DFT results

Calculations on one additional O atom incorporated in an amorphous Ni60Nb40 matrix (averaged over cells) with DFT (r2SCAN) (remark: not checked against measurements; an unconverged hop may be higher; a learned potential made the glass) yield a zero-point correction to the activation energy of permeation (from triplet O2 gas) of 0.01 eV.
Calculations on one additional Br atom incorporated in an amorphous Ti37Al27C36 matrix (averaged over cells) with DFT (r2SCAN) (remark: not checked against measurements; the chain of hops may not join up in DFT; a learned potential made the glass) yield a ZPE correction to the permeation activation energy, relative to gaseous Br2 of 0.01 eV.